Calculated properties

RPBE//r2SCAN+rVV10 run on α-quartz SiO2(0001) surface with a coverage of 9.7 F per nm², etch step (*O)SiF3 + Cl2(g) → *OCl + SiClF3(g) (Cl2 breaking the last Si-O back bond; once the site has reacted with 1 HF), 1.44 nm² slab cell (remark: not checked against measurements) finished: adsorption energy before reaction (negative if bound) = 0.13 eV, net reaction energy including product desorption, relative to the separated reactants = 1.02 eV, ΔE from separated reactants to adsorbed products, prior to desorption = 1.38 eV, E_des of the gaseous product = -0.36 eV